Simulation summary

BiSbTe3 (P2/m), Ca on Sb's site, an ordered alloy by DD-RSH-CAM => distance between Ca and its nearest neighbor Te in the -1 charge state 3.15 angstrom, distance of the Ca atom from the lattice site, charge -1 0.07 angstrom